With transition-state theory on optB88-vdW//r2SCAN+rVV10, we obtain for the reaction WF6 → WF5* + F* at a full inhibitor layer of butanethiol (bound by BuSH → C4H9S* + ½ H2; 6.1 per nm²), less one molecule per cell, on bare W(110) (1.48 nm² cell, gas at 10 Pa) (remark: not checked against measurements; a lower path may exist; from a constrained structure, not a true saddle; the inhibitors move aside, over an unknown barrier; the reference layer relaxed to a lower form; the top may be a constrained point on the way into the layer; with estimated vibrations) an Arrhenius activation energy for reaction from the adsorbed state (400 °C) of 1.05 eV, a log10 of the rate constant from the adsorbed state in s⁻¹ at 400 °C of 6.6, a log10(k$_{rev}$/s⁻¹) at 400 °C of 2.2 and a log₁₀ of the forward reaction rate per surface site (s⁻¹) at 400 °C, back reaction ignored of 4.1.
With transition-state theory on optB88-vdW//r2SCAN+rVV10, we obtain for the reaction MoCl5 → MoCl4* + Cl* at a full inhibitor layer of p-toluidine (bound by toluidine → C7H8N* + ½ H2; 5.6 per nm²) on bare TiN(100) (1.78 nm² cell, gas at 10 Pa) (remark: not checked against measurements; from a constrained structure, not a true saddle; the adsorbed precursor is ionized, so this holds only at about one per cell; the final products' energy is unknown; the top may be a constrained point on the way into the layer; with estimated vibrations) a log10 of the net rate per site in s⁻¹ at 250 °C, for this reaction in the absence of competing ones of -61.7, a log10 of the net rate per site in s⁻¹ at 400 °C, for this reaction in the absence of competing ones of -48.4 and a log10 of the net rate per site in s⁻¹ at 550 °C, for this reaction in the absence of competing ones of -40.0.
With rev-vdW-DF2//r2SCAN+rVV10, we obtain for the reaction Hf(NMe2)4 → Hf(NMe2)3* + NMe2* (Hf(NMe2)4 = tetrakis(dimethylamido)hafnium) at a full inhibitor layer of aniline (bound by aniline + OH* → C6H6N* + H2O; 4.6 per nm²) on hydroxylated monoclinic HfO$_2$($\bar{1}$11) surface with 2.3 terminal and 2.3 bridging OH groups per nm² (A = 1.31 nm² per cell) (remark: not checked against measurements; from a constrained structure, not a true saddle; the inhibitors move aside, over an unknown barrier) a ΔE‡ relative to the separated reactants of 11.70 eV, an activation energy from the adsorbed state of 12.25 eV and a shift of the transition-state energy by the inhibitor, inhibited less uninhibited surface, each at its best site of 13.38 eV.
Calculations on the reaction C6H15OSi* + H2 → C6H16OSi + H* at a full inhibitor layer of butyl(dimethylamino)dimethylsilane (bound by SiMe2(nBu)(NMe2) + H* → SiC6H15* + C2H7N; 2.7 per nm²) on amorphous Al2O3 with 7.2 OH per nm² (1.11 nm² cell, gas at 10 Pa) with transition-state theory on rev-vdW-DF2//r2SCAN+rVV10 (remark: r2SCAN+rVV10 missed its lab check on layers' densities and losses; one patch of a glass that a learned potential made; the slab has a lower form) yield an Arrhenius activation energy for reaction from the adsorbed state (250 °C) of 1.81 eV, a log10 of the rate constant from the adsorbed state in s⁻¹ at 250 °C of -5.9, a log10(k$_{rev}$/s⁻¹) at 250 °C of 12.8 and a log10 of the reaction probability at 250 °C of -20.6.
With r2SCAN+rVV10, we obtain for the reaction MoOF3* + H2 → MoHF3(OH)* on Cu$_2$O(100) bearing 5.6 bridging OH per nm², as a model of copper's native oxide, with the product of MoOF$_4$ reacting at O-H* to give O-MoOF$_3$* and HF (A = 1.43 nm² per cell) (remark: the precursor's own reaction is doubtful) a QTAIM charge of the reacting Mo atom at the transition state of 2.57 e and a QTAIM charge of the reacting O atom at the transition state of -0.93 e.
With transition-state theory on optB88-vdW//r2SCAN+rVV10, we obtain for the reaction Ru(tmm)(CO)3 → Ru(tmm)(CO)2* + CO* (Ru(tmm)(CO)3 = tricarbonyl(trimethylenemethane)ruthenium) at a full inhibitor layer of butanethiol (bound by BuSH → C4H9S* + ½ H2; 5.0 per nm²) on O-precovered Mo(110) (θ = 0.5 ML, threefold hollows, 2×1 structure) (lateral cell area 1.82 nm², under 10 Pa of gas) (remark: not checked against measurements; a higher saddle may lie on the way; with estimated vibrations) a log10 of the net rate per site in s⁻¹ at 150 °C, for this reaction in the absence of competing ones of -31.2, a log10 of the net rate per site in s⁻¹ at 250 °C, for this reaction in the absence of competing ones of -25.5 and a log10 of the net rate per site in s⁻¹ at 350 °C, for this reaction in the absence of competing ones of -22.8.
Calculations on the reaction Ru(EtCp)* + H2 → RuH* + EtCpH on amorphous Ta2O5 with 4.7 OH per nm², carrying the product of O-H* + Ru(EtCp)(NC4H4) → O-Ru(EtCp)* + pyrrole (1.27 nm² cell, gas at 10 Pa) with transition-state theory on rev-vdW-DF2//r2SCAN+rVV10 (remark: not checked against measurements; one patch of a glass that a learned potential made; the slab has a lower form) yield an E$_a$,des of the gaseous product at 250 °C (Arrhenius) of 1.92 eV and a log10 of the rate coefficient for desorption of the gaseous product in s⁻¹ at 250 °C of 0.3.
With rev-vdW-DF2//r2SCAN+rVV10, we obtain for the reaction Hf(NMe2)4 → Hf(NMe2)3* + NMe2* (Hf(NMe2)4 = tetrakis(dimethylamido)hafnium) at a full inhibitor layer of ethanol (bound by EtOH → C2H5O* + ½ H2; 7.8 per nm²) on bare cubic TaN(100), distorted (A = 1.54 nm² per cell) (remark: not checked against measurements; a structure isn't fully relaxed; from a constrained structure, not a true saddle; its electronic state is in doubt; the ideal slab's distortion is peculiar to this cell; the inhibitors move aside, over an unknown barrier) a ΔE‡ relative to the separated reactants of 4.37 eV, an activation energy from the adsorbed state of 4.87 eV and a shift of the transition-state energy by the inhibitor, inhibited less uninhibited surface, each at its best site of 6.86 eV.
Calculations on the reaction HfCl4 → HfCl3* + Cl* at a full inhibitor layer of (dimethylamino)trimethylsilane (bound by SiMe3(NMe2) → SiC5H14N* + ½ H2; 1.9 per nm²) on clean (110) facet of Cu (lateral cell area 1.08 nm², under 10 Pa of gas) with transition-state theory on r2SCAN+rVV10 (remark: not checked against measurements; from a constrained structure, not a true saddle; the inhibitors move aside, over an unknown barrier; with estimated vibrations) yield a log10(A / s⁻¹) for the reaction from the adsorbed state at 250 °C of 13.1 and a log10 of the rate constant from the adsorbed state in s⁻¹ at 250 °C of 6.3.
Calculations on the reaction C6H9* + H2 → hexyne + H* at a full inhibitor layer of 3-hexyne (bound by hexyne → C6H9* + ½ H2; 3.4 per nm²) on clean (0001) facet of Co (A = 1.47 nm² per cell) with optB88-vdW//r2SCAN+rVV10 (remark: r2SCAN+rVV10 missed its lab check on layers' densities and losses) yield a ΔE, separated reactants → adsorbed products of -0.75 eV, a ΔE$_{rxn}$ (separated reactants → separated products) of 0.96 eV, an overall reaction energy, separated reactants to separated products (annealed surface) of 0.90 eV and a desorption energy of the gaseous by-product of 1.71 eV.
Calculations on the reaction Mo(CO)6 → Mo(CO)5* + CO on α-cristobalite SiO2(101) with 4.9 Si-H per nm² (1.63 nm² cell) with r2SCAN+rVV10 (remark: the saddle may be that of another motion) yield a QTAIM charge of the reacting O atom at the transition state of -1.68 e, a QTAIM charge of the reacting Mo atom at the transition state of 1.40 e and a QTAIM charge of the reacting C atom at the transition state of 1.17 e.
Calculations on the reaction Si-H* + HfCl4 → Si-HfCl3* + HCl on NH$_2$- and H-passivated Si(100)-(2×1) with one of each on every dimer and the NH$_2$ groups lined up on a single side of the row (A = 1.18 nm² per cell) with optB88-vdW//r2SCAN+rVV10 (remark: r2SCAN+rVV10 missed its lab check on barriers) yield an activation energy from the adsorbed state of 2.19 eV and a ΔE‡ relative to the separated reactants of 0.42 eV.
With transition-state theory on rev-vdW-DF2//r2SCAN+rVV10, we obtain for the reaction O-H* + MoO2Br2 → O-MoO2Br* + HBr on native-oxide model for ruthenium consisting of a disordered RuO$_2$ layer on Ru(0001) with 3.8 OH per square nanometre (lateral cell area 1.57 nm², under 10 Pa of gas) (remark: this method missed its lab check on sticking probabilities; its electronic state is in doubt; one patch of a glass that a learned potential made) a log10 of the reaction probability at 250 °C of 0.0.
With transition-state theory on rev-vdW-DF2//r2SCAN+rVV10, we obtain for the reaction MoO2Cl2 → MoO2Cl* + Cl* at a full inhibitor layer of aniline (bound by aniline + OH* → C6H6N* + H2O; 3.3 per nm²), less one molecule per cell, on hexagonal-phase La$_2$O$_3$(0001) hydroxylated to 10.0 OH groups/nm² (lateral cell area 1.20 nm², under 10 Pa of gas) (remark: not checked against measurements; from a constrained structure, not a true saddle; the product can fall back, so it assumes a further step that takes 1 s; the slab has a lower form; the surface has many forms, and lower ones may exist; with estimated vibrations) a log10 of the net rate per site in s⁻¹ at 250 °C, for this reaction in the absence of competing ones of -2.7, a log10 of the net rate per site in s⁻¹ at 400 °C, for this reaction in the absence of competing ones of -5.3 and a log10 of the net rate per site in s⁻¹ at 550 °C, for this reaction in the absence of competing ones of -7.0.
With rev-vdW-DF2//r2SCAN+rVV10, we obtain for the reaction Al(iBu)3 → Al(iBu)2* + iBu* (Al(iBu)3 = triisobutylaluminium) at a full inhibitor layer of (dimethylamino)trimethylsilane (bound by SiMe3(NMe2) → SiC5H14N* + ½ H2; 1.9 per nm²), less one molecule per cell, on clean (0001) facet of Ru (A = 1.57 nm² per cell) (remark: not checked against measurements; from a constrained structure, not a true saddle) a ΔE‡ relative to the separated reactants of -1.97 eV.
Calculations on the reaction N-H* + Ru(EtCp)2 → N-Ru(EtCp)* + EtCpH (Ru(EtCp)2 = bis(ethylcyclopentadienyl)ruthenium) at a full inhibitor layer of (dimethylamino)trimethylsilane (bound by SiMe3(NMe2) + H* → SiC3H9* + C2H7N; 2.5 per nm²), less one molecule per cell, on amorphous Si$_2$N$_2$O surface model with NH$_2$, OH and NH groups at respective areal densities of 1.7, 3.4 and 3.4 nm⁻² (A = 1.18 nm² per cell) with r2SCAN+rVV10 (remark: one patch of a glass that a learned potential made; the slab has a lower form) yield a QTAIM charge of the reacting N atom at the transition state of -1.57 e, a QTAIM charge of the reacting H atom at the transition state of 0.29 e, a QTAIM charge of the reacting Ru atom at the transition state of 0.80 e and a QTAIM charge of the reacting C atom at the transition state of -0.17 e.
Calculations on the reaction O-[C4H12NSi]* + HfCl4 → O-HfCl3* + [C4H12NSi]Cl at a full inhibitor layer of bis(dimethylamino)dimethylsilane (bound by SiMe2(NMe2)2 + H* → SiC4H12N* + C2H7N; 2.0 per nm²), less one molecule per cell, on amorphous MoO$_3$ with an OH density of 4.1 nm⁻², as a model of native Mo oxide (lateral cell area 1.46 nm², under 10 Pa of gas) with transition-state theory on HSE06-D3(BJ)//r2SCAN+rVV10 (remark: not checked against measurements; a surface atom is drawn up, over an unknown barrier; from a constrained structure, not a true saddle; one patch of a glass that a learned potential made; the reference layer relaxed to a lower form; with estimated vibrations) yield a log10 of the rate constant from the adsorbed state in s⁻¹ at 250 °C of -4.8.
With transition-state theory on rev-vdW-DF2//r2SCAN+rVV10, we obtain for the reaction Hf(MeCp)2Me(OMe) → Hf(MeCp)2(OMe)* + Me* (Hf(MeCp)2Me(OMe) = methoxo(methyl)bis(methylcyclopentadienyl)hafnium) on pristine NiAl(110) (lateral cell area 0.92 nm², under 10 Pa of gas) (remark: this method missed its lab check on sticking probabilities; the product can fall back, so it assumes a further step that takes 1 s; with estimated vibrations) a log10 of the net rate per site in s⁻¹ at 150 °C, for this reaction in the absence of competing ones of -7.8, a log10 of the net rate per site in s⁻¹ at 250 °C, for this reaction in the absence of competing ones of -9.6, a log10 of the net rate per site in s⁻¹ at 350 °C, for this reaction in the absence of competing ones of -10.8 and a log10 of the net rate per site in s⁻¹ at 450 °C, for this reaction in the absence of competing ones of -11.6.
Calculations on the reaction [C9H21NO3Si]H* + Ru(EtCp)2 → [C9H21NO3Si]Ru(EtCp)* + EtCpH (Ru(EtCp)2 = bis(ethylcyclopentadienyl)ruthenium) at a full inhibitor layer of (3-aminopropyl)triethoxysilane (bound by APTES → SiC9H22NO3* + H*; 1.7 per nm²) on amorphous Si3N4 with 4.3 NH2 and 4.3 NH per nm² (1.16 nm² cell, gas at 10 Pa) with transition-state theory on optB88-vdW//r2SCAN+rVV10 (remark: not checked against measurements; a spectator ligand has slipped on or left its metal; an unconfirmed saddle; its edge-sharing tetrahedra may be unusually reactive; one patch of a glass that a learned potential made; the reference layer relaxed to a lower form; the separated products may be too high; the slab has a lower form; with estimated vibrations) yield a log10 of the net rate per site in s⁻¹ at 150 °C, for this reaction in the absence of competing ones of -28.7, a log10 of the net rate per site in s⁻¹ at 250 °C, for this reaction in the absence of competing ones of -23.5 and a log10 of the net rate per site in s⁻¹ at 350 °C, for this reaction in the absence of competing ones of -19.9.
Calculations on the reaction Mo(NtBu)2(NMe2)* + H2 → MoH(NtBu)2* + HNMe2 on hydroxylated monoclinic ZrO2(-111), with 4.5 bridging OH per nm², carrying the product of O-H* + Mo(NtBu)2(NMe2)2 → O-Mo(NtBu)2(NMe2)* + HNMe2 (1.33 nm² cell) with r2SCAN+rVV10 yield a QTAIM charge of the reacting Zr atom at the transition state of 2.67 e, a QTAIM charge of the reacting Mo atom at the transition state of 2.27 e and a QTAIM charge of the reacting N atom at the transition state of -1.14 e.